Computed values

* MgO, substitutional Pd impurity at the Mg site (Pd_Mg), in the q = +2 charge state: r²SCAN nearest-neighbor Pd–O distance (6 O atoms) 2.03 Å, Pd–O bond-stretching force constant (6 nearest O neighbours) 10.4 eV/Å²